First-principles data

| formula | symmetry | system | method | result |
|---|---|---|---|---|
| Zr8NO3 | C2/m | neutral O vacancy (site 1 of 2), 36-atom cell | PBEsol | mean density of states in a window of roughly ±0.4 eV centred on E_F 0.581 states/eV per atom |
| NiCo₃Fe₁₂ | Pm3̄m | - | PBEsol | magnetic moment per atom 2.2 Bohr magnetons per atom |